r2SCAN gives Zn2MnK3F9 (P63/mmc, #194) a net magnetic moment μ of 0.33 μB/atom. HSE06 gives Cu2MnTeO6 (R3, #146) (-0.75% (0001) biaxial strain) a net magnetic moment μ of 0.30 μB/atom. TPSS gives NbVO4 (P-4m2, #115) a net magnetic moment μ of 0.33 μB/atom. PBEsol gives USb2 (P4/nmm, #129) (under uniaxial strain of +1.5% in the [100] direction) a net magnetic moment μ of 0.00 μB/atom.